Calculated properties

According to DFT-LDA, Al3PAsSb (space group #156) (-3% (0001) biaxial strain) has an energy relative to the unstrained cell of 21.11 meV/atom and a mean in-plane stress, positive in tension of -4.778 GPa.
At the PET-OMAD-S (machine-learned potential) level, ZnCuTi2Si4 (space group #115) ((110) biaxial strain, ε∥ = +3.6%, ε⊥ = 0) shows an energy relative to the unstrained cell of 30.27 meV/atom and a mean in-plane stress, positive in tension of 9.075 GPa.